Formula & Space group & System & Method & Remark & Result \\
\hline
amorphous Ga-Zn oxide (Ga:Zn = 5:1) & - & Ga atom (bonded to 4 O at 1.82 to 1.86 Å) (the 3rd highest in coupling of 3 such), defect-free, quenched sample 1 & HSE06 on r²SCAN geometries & such values missed their lab check; a learned potential made the glass & quadrupole coupling C_Q of ⁷¹Ga -8.3 MHz \\
reaction hfac* → CF3CCHC(CF3)O* + O* on Al-terminated θ-CuAl2(001) & - & hfac: hexafluoroacetylacetonate & optB88-vdW//rev-vdW-DF2 & not checked against measurements; the surface itself rearranges & reaction energy (each species adsorbed separately) -1.30 eV \\
chlorine-terminated Si(001)-2×1 surface, in-plane strain +3.0% (positive = tensile) & - & reaction H2(g) + Cl* → H* + HCl(g) (exchange with a surface group; the two bonds swap partners) at a surface Si atom, 2.51 nm² surface cell & r²SCAN+rVV10 & - & zero-point correction to the activation barrier (from the adsorbed state) 0.05 eV; zero-point correction to the transition-state energy (relative to the separated reactants) 0.08 eV; zero-point correction to the adsorption energy before reaction 0.03 eV; zero-point correction to the reaction energy (from the separated reactants to the separated products) 0.08 eV \\
gaseous WF5(NHMe) & - & name: pentafluoro(methylamido)tungsten & binary-encounter-Bethe (BEB) theory on Hartree-Fock orbitals with an ωB97M-V threshold & not checked against measurements; Hartree-Fock's electronic state may differ from DFT's & peak total electron-impact ionization cross section 12.2 Å²; electron energy at the peak of the ionization cross section 111 eV \\
unsupported slab model of β-Ga2O3(001) built from 6 cation layers of the C2/m crystal & - & 12.2 × 3.0 × 5.8 Å cell setting, 2×1 lateral supercell, uptake of 2 HF per 37 Å² of each surface & one-shot HSE06 on r²SCAN+rVV10 orbitals and geometries & not checked against measurements; sensitive to the arrangement of H; the k-mesh can miss a band edge & electron affinity (from the bulk band edge, mean of both faces) 5.28 eV \\
Al_Sc substitutional defect at the Σ3 (112)[1-10] symmetric tilt GB in Al3Sc (L1_2) & - & 1.64 nm² per antisite atom & r2SCAN & not checked against measurements & segregation energy from a substitutional site in bulk Al3Sc (negative if bound) (most stable site) -1.72 eV \\
amorphous indium zinc oxide (5:1 In:Zn) with one O replaced by F & - & O site originally coordinated by two Zn (1.97, 2.01 Å) and two In (2.16, 2.18 Å), Fermi level at the CBM, relative to ½F2 and ½O2 & r2SCAN & a learned potential made the glass; not checked against measurements; one site in one model & formation energy (charge +1) -1.61 eV \\
gas-phase dissociation SiCl3(OMe) → SiCl2(OMe) + Cl & - & - & PBE0-D3(BJ)//ωB97X-D3(BJ) & not checked against measurements & bond dissociation energy at 0 K 4.70 eV \\
amorphous Si3N4 with 4.3 NH2 and 4.3 NH per nm² & - & reaction Ru(dmbd)(CO)3 → RuC9H10O3(NH2)* (in which the surface's Si-N bond parts, with what it took from the surface in brackets; Ru(dmbd)(CO)3 = tricarbonyl(2,3-dimethylbutadiene)ruthenium) at a full inhibitor layer of butanal (bound by butanal → C4H8O*; 0.9 per nm²), 1.16 nm² cell, gas at 10 Pa & transition-state theory on optB88-vdW//r²SCAN+rVV10 & not checked against measurements; its edge-sharing tetrahedra may be unusually reactive; one patch of a glass that a learned potential made; the product can fall back, so it assumes a further step that takes 1 s; the slab has a lower form; with estimated vibrations & log10 of the net rate per site in s⁻¹, ignoring competing reactions (150 °C) -16.2; log10 of the net rate per site in s⁻¹, ignoring competing reactions (250 °C) -16.2; log10 of the net rate per site in s⁻¹, ignoring competing reactions (350 °C) -16.2 \\
absorbed moisture (a single H2O, molecular or as two -OH groups) in low-density amorphous InGaZnO4 at 5.24 g/cc & - & mean over sites next to voids & DD-PBE0 & a learned potential made the glass; not checked against measurements, and a related check on crystals missed & energy as two hydroxyls less that as the whole molecule -0.31 eV \\
an isolated pair of neutral Nb and I atoms & - & lowest electronic state found, head-on collision, by centre-of-mass energy & scalar-relativistic CCSD(T) & not checked against measurements & distance of closest approach (at 1000 eV) 0.708 Å; distance of closest approach (at 3000 eV) 0.506 Å \\
gas-phase dissociative electron attachment e⁻ + NiH(dmap) → Ni(dmap) + H⁻ & - & dmap: 1-dimethylamino-2-propoxo & B2GP-PLYP-D3(BJ)//ωB97X-D3(BJ) & not checked against measurements; spin-contaminated; an electronic state is unsure & thermochemical threshold energy at 0 K 2.87 eV \\
wurtzite GaN & P63mc & Ge on Ga's site next to interstitial F, in its lowest form at each charge & DD-r²SCAN & the pair may not be bound; not checked against measurements & relaxation volume (charge +2, Fermi level at the valence band top) 11.3 Å³; relaxation volume (charge +2, Fermi level at the conduction band bottom) 23.4 Å³; slope of the formation energy with tensile biaxial strain in the (001) plane (charge +2, Fermi level at the valence band top) -144 meV/%; slope of the formation energy with tensile strain under uniaxial stress along [100] (charge +2, Fermi level at the valence band top, minimum over orientations) -61 meV/%; slope of the formation energy with tensile strain under uniaxial stress along [100] (charge +2, Fermi level at the valence band top, maximum over orientations) -34 meV/% \\
4H-SiC & - & Pb incorporated on the C sublattice, 4H polytype, C(h) site, q = 0, defect concentration 1×10²⁰ cm⁻³ & r²SCAN + T-matrix and Boltzmann transport & this method missed its lab check & mean phonon-defect scattering rate from the mass change alone (2 THz) 6.0 ns⁻¹; mean phonon-defect scattering rate from the mass change alone (3 THz) 89 ns⁻¹; mean phonon-defect scattering rate from the mass change alone (4 THz) 930 ns⁻¹; mean phonon-defect scattering rate from the mass change alone (6 THz) 120 ns⁻¹; mean phonon-defect scattering rate from the mass change alone (8 THz) 61 ns⁻¹; mean phonon-defect scattering rate from the mass change alone (12 THz) 80 ns⁻¹ \\
tellurantimony (Sb2Te3) & - & Ti incorporated on the Sb sublattice & r²SCAN+rVV10 & - & unpaired electrons (charge +1) 0.0; unpaired electrons (charge 0) 1; local moment on the Ti atom (charge 0, in its PAW sphere) 0.94 μB \\
an adatom of H on free-standing monolayer GeS (puckered) & - & - & HSE06 & not checked against measurements & binding energy of the free neutral atom to the sheet (positive if bound) 1.04 eV \\
SH/H-terminated Ge(100)-(2×1) (one of each per dimer, all SH on the same side of the dimer row) & - & band of the torsion of SH bonded to Ge (one mode per cell), cell area 1.3 nm² & r²SCAN+rVV10 & not checked against measurements; this method's intensities are noisy on Si and Ge, and weak ones by twofold or more & infrared intensity (per cell, field normal to the surface) 0.1 km/mol \\
gas-phase reaction Ru(MeCp)2 → Ru(MeCp) + MeCp & - & - & r²SCAN-D4//PBE0-D3(BJ) & not checked against measurements & bond dissociation enthalpy at 298 K 562.0 kJ/mol \\
a free-standing (010) film of 4 cation layers cut from polar orthorhombic (Pca21) ZrO2 & - & polar axis c, bare & r²SCAN on r²SCAN+rVV10 geometries & not checked against measurements & surface energy (mean of both faces) 1.84 J/m2; energy relative to the bulk monoclinic (P21/c) phase 821.7 meV per cation; energy of the crystal that it was cut from relative to the bulk monoclinic (P21/c) phase 50.0 meV per cation; magnitude of the difference between its faces' vacuum levels 0.00 eV \\
layered hexagonal (held flat) GaN with Zn on 4.17% of the cation sites and Si on 4.17% of the cation sites & - & stress-free, one quasi-random Ga44Zn2Si2N48 cell & r2SCAN & not checked against measurements & lattice constant a 3.294 Å; lattice constant c 4.732 Å \\
pristine TiN(100) & - & reaction [Cl]* + Ru(EtCp)2 → EtCp* + [Cl]Ru(EtCp) (Ru(EtCp)2 = bis(ethylcyclopentadienyl)ruthenium) at a full inhibitor layer of chlorotrimethylsilane (bound by SiMe3Cl → SiC3H9* + Cl*; 2.2 per nm²), 1.78 nm² slab cell, gas phase at 10 Pa & transition-state theory on rev-vdW-DF2//r²SCAN+rVV10 & not checked against measurements; from a constrained structure, not a true saddle; the reference layer relaxed to a lower form; with estimated vibrations & Arrhenius activation energy of the reaction from the adsorbed state (250 °C) 3.36 eV; log10 of the rate constant of the reaction from the adsorbed state in s⁻¹ (250 °C) -18.9; log10 of the reaction probability per collision (250 °C) -38.6 \\
interstitial F in amorphous In-Ga-Zn oxide (In:Ga:Zn = 1:1:2) & - & charge -1, as a fluoride ion, with F bonded to Zn at 2.01 Å, In at 2.16 Å & r2SCAN & a learned potential made the glass & highest harmonic wavenumber of the defect's atoms, with the host held 383 cm-1; Bader charge of that F -0.80 e \\
Si0.5Ge0.5(100)-(2×1), with one H on each dimer atom & - & etch step (*GeH)(*Si)2SiH + HCl(g) → (*GeH)(*Si)SiHCl + *SiH (HCl breaking the Si-Si back bond), at the Si that starts bonded to H at 1.49, Si at 2.35, Si at 2.36 and Ge at 2.46 Å, whose 2.36 Å bond breaks, 1.22 nm² cell & RPBE//r²SCAN+rVV10 & not checked against measurements; one random arrangement of the alloy & adsorption energy before reaction (negative if bound) 0.16 eV; reaction energy (from the separated reactants to the product) 0.12 eV \\
near-interface H_i at the GaN(0001)/Al2O3 interface & - & Ga-face (0001) GaN against a-Al2O3, interface 1, 3.7 Å into the amorphous side, neighbours 1 O (charge +1) or 2 Al (charge -1) & HSE06 & one site in one model; a metastable level; this method missed its lab check & transition level above valence band of GaN (0/-1) 0.97 eV; transition level below conduction band of GaN (0/-1) 2.24 eV; transition level above valence band of amorphous Al2O3 (0/-1) 1.79 eV; transition level below conduction band of amorphous Al2O3 (0/-1) 3.65 eV \\